Simulation summary

Crystal	Symmetry	System	Method	Total energy per atom referenced to zero strain [meV atom⁻¹]	Half-trace of the in-plane stress tensor (compression negative) [GPa]
Hf2V2Si3Ge	Pm	(001)-plane biaxial strain: +1.6%	SevenNet-0 (machine-learned potential)	2.211	1.292
Cs6OCl4	R-3c	(0001)-plane biaxial strain: +1%	MACE-MPA-0 (machine-learned potential)	0.609	0.238